formula  symmetry  system  functional  remark  result
K₂BaTa₃O₉  P3̄m1  Zr-for-Ta substitution (site 2 of 2), 1 in every 6 substituted  r²SCAN  -  density of states within about 0.4 eV of the Fermi level 0.120 states/eV per atom
Ca₂Pt₃InAl₄  P4̄m2  Hg-for-In substitution, 1 in every 4 substituted  BEEF-vdW  -  density of states within about 0.4 eV of the Fermi level 0.489 states/eV per atom
ZnCd₅S₂SeTe₃  Cm  -  PET-OMat-S (machine-learned potential)  -  shear modulus (Hill average) 15.93 GPa; Young's modulus (Hill average) 42.41 GPa; highest zone-centre vibration of the computed cell 261.6 cm⁻¹; energy of mixing from Cd6S2SeTe3 and Zn6S2SeTe3 in the Cm structure 6.676 meV/atom; Poisson's ratio (Hill average) 0.331; longitudinal speed of sound in a polycrystal 3.473 km/s
Nb₂Mo₃S₇Se₃  Cm  two-dimensional (2D) nanosheet, number of layers: 2  rVV10  -  cleavage energy 0.50 J/m2
LaAg₂Sn₂  I4/mmm  -  LDA  -  density of states within about 0.2 eV of the Fermi level 0.262 states/eV per atom
CrGe₂(001) surface  Pnma  slab thickness = 12.3 Å  GGA-PBEsol  -  density of states within about 0.2 eV of the Fermi level 0.529 states/eV per atom; spin polarisation near the Fermi level -3.81 %; largest spin moment on one atom 2.682 μB
SrRh₅P₂  Immm  -  GGA-PBEsol  -  volume 15.5 Å³/atom
Sr₃MnN₃  P6₃/m  S-for-N substitution, 1 in every 12 substituted  HSE  -  net spin moment of the cell 9 μB; largest spin moment on one atom 1.973 μB
Y₂Ta₂C₃  C2/m  -  OFR2  -  density of states within about 0.2 eV of the Fermi level 0.449 states/eV per atom
Pt9Sn2Sb  P4/mmm  -  r²SCAN  -  density of states within about 0.4 eV of the Fermi level 0.423 states/eV per atom
La₂AlSi(010) surface  Amm2  slab thickness = 4.5 Å  PET-OMAD-S (machine-learned potential)  -  surface energy 0.87 J/m2
gallium tantalate(110) surface  Pnc2  slab thickness = 8.5 Å  r²SCAN  -  electron affinity 4.73 eV
CrPd₄Au₄(110) surface  I4/mmm  slab thickness = 11.9 Å  r²SCAN  not the ground state  density of states within about 0.2 eV of the Fermi level 0.570 states/eV per atom; spin polarisation near the Fermi level 36.74 %; largest spin moment on one atom 3.562 μB
ZrNb5C5  P-1  Hf substituting for Nb (site 2 of 3), 1 in 15  HSE  -  density of states within about 0.4 eV of the Fermi level 0.289 states/eV per atom
ZrS  P4/nmm  -  HSE03  -  density of states within about 0.4 eV of the Fermi level 0.539 states/eV per atom
W₅Cr  C2/m  -  MACE-MPA-0 (machine-learned potential)  -  shear modulus (Hill average) 138.8 GPa; Young's modulus (Hill average) 367.8 GPa; Poisson's ratio (Hill average) 0.325; longitudinal speed of sound in a polycrystal 5.527 km/s; transverse speed of sound in a polycrystal 2.816 km/s; elastic Debye temperature 377.9 K